First-principles data

Calculations on In2GaAlS6 [R3] with PBE (remark: doubtful: the result may have an error that comes from the set-up or the analysis) yield a d_avg (S site to first-shell neighbours) of 2.512 Å. Calculations on Hf2TiVS8 [Pm] with PBE yield a d_avg (S site to first-shell neighbours) of 2.438 Å. With PBEsol, we obtain for LiAgP2S6 [C2] a d_avg (S site to first-shell neighbours) of 2.076 Å. With PBEsol, we obtain for V3S4 [C2/m] a d_avg (S site to first-shell neighbours) of 2.388 Å. With rev-vdW-DF2, we obtain for SnGeSb8S14 [P2/m] a d_avg (S site to first-shell neighbours) of 2.792 Å. With PBE, we obtain for ScInS3 [Cm] a d_avg (S site to first-shell neighbours) of 2.660 Å. With PBEsol, we obtain for WMoS6 [P2_1] a d_avg (S site to first-shell neighbours) of 2.219 Å. Calculations on Li2CS3 [C2/m] with PBE yield a d_avg (S site to first-shell neighbours) of 1.715 Å. With PBE, we obtain for Sn3SiS8 [Immm] (remark: doubtful: the result may have an error that comes from the set-up or the analysis) a d_avg (S site to first-shell neighbours) of 2.479 Å. With PBE, we obtain for GaAlS3 [C2/m] a d_avg (S site to first-shell neighbours) of 2.387 Å. Calculations on Ta3VS10 [Pm] with PBEsol yield a d_avg (S site to first-shell neighbours) of 2.498 Å. With PBE, we obtain for SnSi2S6 [C2] a d_avg (S site to first-shell neighbours) of 2.154 Å. Calculations on LaScTa2S8 [Cm] with PBE yield a d_avg (S site to first-shell neighbours) of 2.514 Å. With rVV10, we obtain for SiSBr2 [C2/m] a d_avg (S site to first-shell neighbours) of 2.084 Å. With PBEsol, we obtain for BiSbS3 [Cc] a d_avg (S site to first-shell neighbours) of 2.685 Å. With r2SCAN, we obtain for Ge2Sb2S5 [Cm] a d_avg (S site to first-shell neighbours) of 2.778 Å.